crystal; case; functional; remark; ⁶⁷Zn C_Q [MHz]
low-density non-crystalline InGaZnO₄ (mass density 5.53 g/cm³); Zn atom (bonded to 5 O at 1.91 to 2.16 Å), melt-quench model no. 3, without defects; HSE06 on r²SCAN geometries; "such values missed their lab check; a learned potential made the glass"; -9.7